Computed values

At the r2SCAN on HSE06 geometries level, the Si–Ti complex (Si(Zr)–Ti(Zr)) in monoclinic zirconium dioxide (charge -1, spin 1/2, about C1 symmetry, nucleus: O with 1 Si at 1.65 Å, 1 Ti at 2.03 Å and 1 Zr at 2.10 Å, 2.03 Å from the atom with the most spin) shows an eQV_zz/h at the ¹⁷O nucleus of 1.81 MHz and a Voronoi spin population of the atom of 0.004 electrons.
At the r2SCAN on HSE06 geometries level, Si on La's site next to Y on La's site in hexagonal La2O3 (P-3m1) (charge 0, spin 1/2, about Cs symmetry, nucleus: O with 1 Y at 2.19 Å and 3 La at 2.35 to 2.43 Å, 2.19 Å from the atom with the most spin, mean of 2 alike) (remark: this charge is never the stable one) shows an eQV_zz/h at the ¹⁷O nucleus of 0.76 MHz and a Voronoi spin population of the atom of 0.073 electrons.
According to r2SCAN on HSE06 geometries, the Ba–W complex (Ba(Hf)–W(Hf)) in monoclinic hafnia (charge -2, spin 1, about C1 symmetry, nucleus: O with 1 W at 1.97 Å, 1 Hf at 2.01 Å and 1 Ba at 2.56 Å, 1.97 Å from the atom with the most spin) has an eQV_zz/h at the ¹⁷O nucleus of -2.96 MHz and a Voronoi spin population of the atom of 0.069 electrons.
According to HSE06, the Mg–Zn complex (Mg(Al)–Zn(Al)) in α-aluminum oxide (charge 0, spin 1, about C1 symmetry, nucleus: O with 3 Al at 1.87 to 2.00 Å and 1 Zn at 2.05 Å, 2.63 Å from the atom with the most spin) (remark: the sign means little, as η is near 1) has an eQV_zz/h at the ¹⁷O nucleus of -2.98 MHz and a quadrupolar asymmetry parameter ηQ of 0.99.
At the DD-PBE0 on HSE06 geometries level, the Al–H complex (Al(Ti)–H(i)) in rutile titania (#136) (charge +1, spin 1/2, about C1 symmetry, nucleus: O with 3 Ti at 1.90 to 2.12 Å, 2.73 Å from the atom with the most spin) (remark: the sign means little, as η is near 1) shows an eQV_zz/h at the ¹⁷O nucleus of -1.47 MHz.
At the r2SCAN on HSE06 geometries level, Hf on Si's site next to S on O's site in α-quartz SiO2 (P3221) (charge +1, spin 1/2, about C1 symmetry, nucleus: O with 2 Si at 1.60 to 1.62 Å, 3.05 Å from the atom with the most spin, the higher in isotropic coupling's size of 2 such) shows an eQV_zz/h at the ¹⁷O nucleus of -4.78 MHz and a Voronoi spin population of the atom of 0.015 electrons.
At the r2SCAN on HSE06 geometries level, the Ag–Si complex (Ag(Zn)–Si(Zn)) in wurtzite zinc(II) oxide (#186) (charge +2, spin 1/2, about C1 symmetry, nucleus: O with 3 Zn at 1.95 to 2.00 Å and 1 Ag at 2.13 Å, 2.13 Å from the atom with the most spin) shows an eQV_zz/h at the ¹⁷O nucleus of -3.46 MHz and a Voronoi spin population of the atom of 0.215 electrons.
At the r2SCAN on HSE06 geometries level, the Al–vacancy complex (Al(Mg)–Vac(Mg)) in magnesia (MgO) (#225) (charge +1, spin 1, about C2v symmetry, nucleus: O with 6 Mg at 2.08 to 2.16 Å, 2.93 Å from the atom with the most spin, mean of 4 alike) shows an eQV_zz/h at the ¹⁷O nucleus of -0.77 MHz and a Voronoi spin population of the atom of 0.037 electrons.